Formula & Space group & Case & Functional & Remark & Result & measured \\
\hline
MgSc2SiSe6 & R-3 & - & r²SCAN & - & elastic constant C13 33.86 GPa; elastic constant C33 112.4 GPa; elastic constant C44 26.82 GPa; Poisson's ratio (Hill average) 0.277; longitudinal speed of sound in a polycrystal 4.493 km/s; transverse speed of sound in a polycrystal 2.494 km/s & - \\
Hg2Cd5S7 & I-4m2 & - & r²SCAN & - & elastic constant C13 54.11 GPa; elastic constant C33 71.19 GPa; elastic constant C44 24.67 GPa; Poisson's ratio (Hill average) 0.375; longitudinal speed of sound in a polycrystal 3.852 km/s; transverse speed of sound in a polycrystal 1.721 km/s & - \\
V2Ru & I4/mmm & - & r²SCAN & - & elastic constant C13 149.4 GPa; elastic constant C33 445.7 GPa; elastic constant C44 102.1 GPa; Poisson's ratio (Hill average) 0.306; longitudinal speed of sound in a polycrystal 6.870 km/s; transverse speed of sound in a polycrystal 3.632 km/s & - \\
Cs2AgCuTe2 & P-6m2 & - & PBEsol & - & elastic constant C13 11.55 GPa; elastic constant C33 37.44 GPa; elastic constant C44 12.90 GPa; Poisson's ratio (Hill average) 0.266; longitudinal speed of sound in a polycrystal 3.014 km/s; transverse speed of sound in a polycrystal 1.701 km/s & - \\
Be4HgTe5 & I-4m2 & - & PBEsol & - & elastic constant C13 41.37 GPa; elastic constant C33 90.15 GPa; elastic constant C44 39.14 GPa; median energy of the optical transitions 4.721 eV; Poisson's ratio (Hill average) 0.262; longitudinal speed of sound in a polycrystal 4.057 km/s & - \\
TiWAl10 & P312 & - & r²SCAN & - & elastic constant C13 61.92 GPa; elastic constant C33 247.4 GPa; elastic constant C44 89.96 GPa; largest spin moment on one atom 0.783 μB; Poisson's ratio (Hill average) 0.234; longitudinal speed of sound in a polycrystal 7.067 km/s & - \\
Pt2PdNi3 & P3m1 & - & r²SCAN & - & elastic constant C13 130.7 GPa; elastic constant C33 344.4 GPa; elastic constant C44 72.16 GPa; largest spin moment on one atom 1.099 μB; Poisson's ratio (Hill average) 0.318; longitudinal speed of sound in a polycrystal 4.840 km/s & - \\
Sc4CoCu3 & P4/mmm & - & PBEsol & - & elastic constant C13 80.56 GPa; elastic constant C33 149.4 GPa; elastic constant C44 50.35 GPa; largest spin moment on one atom 0.524 μB; Poisson's ratio (Hill average) 0.312; longitudinal speed of sound in a polycrystal 5.421 km/s & - \\
Np2Rh2Al & P4/mbm & - & PBEsol & - & elastic constant C13 125.7 GPa; elastic constant C33 179.9 GPa; elastic constant C44 37.73 GPa; largest spin moment on one atom 3.029 μB; Poisson's ratio (Hill average) 0.396; longitudinal speed of sound in a polycrystal 3.729 km/s & - \\
Mn4NiC2As & P-6m2 & - & PBEsol & - & elastic constant C13 146.0 GPa; elastic constant C33 301.9 GPa; elastic constant C44 85.18 GPa; largest spin moment on one atom 2.060 μB; Poisson's ratio (Hill average) 0.299; longitudinal speed of sound in a polycrystal 6.173 km/s & - \\
HfTa2Fe3 & P4/mmm & - & LDA & - & elastic constant C13 176.5 GPa; elastic constant C33 339.8 GPa; elastic constant C44 65.07 GPa; largest spin moment on one atom 0.803 μB; magnetocrystalline anisotropy (positive for an easy axis) 0.033 meV/atom; magnetocrystalline anisotropy per volume (positive for an easy axis) 0.387 MJ/m³ & - \\
CsLiHgTe2 & I-4m2 & - & LDA & - & elastic constant C13 16.82 GPa; elastic constant C33 34.94 GPa; elastic constant C44 13.70 GPa; Poisson's ratio (Hill average) 0.267; longitudinal speed of sound in a polycrystal 2.604 km/s; transverse speed of sound in a polycrystal 1.468 km/s & - \\
Hg2Zn5Te7 & I-4m2 & - & PBEsol & - & elastic constant C13 39.25 GPa; elastic constant C33 65.56 GPa; elastic constant C44 27.46 GPa; Poisson's ratio (Hill average) 0.313; longitudinal speed of sound in a polycrystal 3.402 km/s; transverse speed of sound in a polycrystal 1.776 km/s & - \\
NaCuHgSiS4 & I-4 & - & LDA & - & elastic constant C13 63.55 GPa; elastic constant C33 84.95 GPa; elastic constant C44 17.36 GPa; Poisson's ratio (Hill average) 0.397; longitudinal speed of sound in a polycrystal 4.545 km/s; transverse speed of sound in a polycrystal 1.881 km/s & - \\
Na2GeMoN4 & I-4 & - & r²SCAN & - & elastic constant C13 65.24 GPa; elastic constant C33 101.3 GPa; elastic constant C44 55.84 GPa; Poisson's ratio (Hill average) 0.276; longitudinal speed of sound in a polycrystal 5.888 km/s; transverse speed of sound in a polycrystal 3.274 km/s & - \\
MgZnSe2 & P4/mmm & - & BEEF-vdW & - & elastic constant C13 39.53 GPa; elastic constant C33 102.4 GPa; elastic constant C44 37.55 GPa; Poisson's ratio (Hill average) 0.256; longitudinal speed of sound in a polycrystal 4.641 km/s; transverse speed of sound in a polycrystal 2.659 km/s & - \\
MgScTa & I4mm & - & PBEsol & - & elastic constant C13 42.88 GPa; elastic constant C33 129.3 GPa; elastic constant C44 47.08 GPa; Poisson's ratio (Hill average) 0.317; longitudinal speed of sound in a polycrystal 4.207 km/s; transverse speed of sound in a polycrystal 2.179 km/s & - \\
ScNi2Zn & P4/mmm & on the lattice of TiNi2Zn & r²SCAN & - & elastic constant C13 163.5 GPa; elastic constant C33 248.8 GPa; elastic constant C44 80.41 GPa; Poisson's ratio (Hill average) 0.380 & - \\
CoPd3 & P6_3/mmc & - & PBEsol & - & elastic constant C13 145.2 GPa; elastic constant C33 330.0 GPa; elastic constant C44 38.41 GPa; largest spin moment on one atom 2.121 μB; Poisson's ratio (Hill average) 0.375; longitudinal speed of sound in a polycrystal 4.942 km/s & CoPd3 (phase not stated): ordered moment 2 μB (for Co, neutron diffraction) \\
MnFe4Co2Pd & I4/mmm & - & r²SCAN & - & elastic constant C13 132.3 GPa; elastic constant C33 220.4 GPa; elastic constant C44 99.29 GPa; largest spin moment on one atom 3.241 μB; orbital moment of the most magnetic element 0.047 μB; Poisson's ratio (Hill average) 0.299 & - \\
CrFe5Si2 & I4/mmm & lattice fixed to that of CrFe5Al2 & PBEsol & doubtful & elastic constant C13 173.2 GPa; elastic constant C33 274.8 GPa; elastic constant C44 151.4 GPa; largest spin moment on one atom 2.600 μB; Poisson's ratio (Hill average) 0.284; longitudinal speed of sound in a polycrystal 6.692 km/s & - \\
NaLiNb2S4 & P-3m1 & - & r²SCAN & - & elastic constant C13 36.72 GPa; elastic constant C33 145.0 GPa; elastic constant C44 48.37 GPa; Poisson's ratio (Hill average) 0.223; longitudinal speed of sound in a polycrystal 6.212 km/s; transverse speed of sound in a polycrystal 3.710 km/s & - \\
Ag2Ni5 & I4/mmm & - & PBEsol & - & elastic constant C13 160.1 GPa; elastic constant C33 207.6 GPa; elastic constant C44 86.69 GPa; largest spin moment on one atom 0.636 μB; Poisson's ratio (Hill average) 0.345; longitudinal speed of sound in a polycrystal 5.148 km/s & - \\
BaLa2Pt & R-3m & - & HSE06 & - & elastic constant C13 6.17 GPa; elastic constant C33 20.21 GPa; elastic constant C44 3.75 GPa; Poisson's ratio (Hill average) 0.340; longitudinal speed of sound in a polycrystal 2.008 km/s; transverse speed of sound in a polycrystal 0.990 km/s & - \\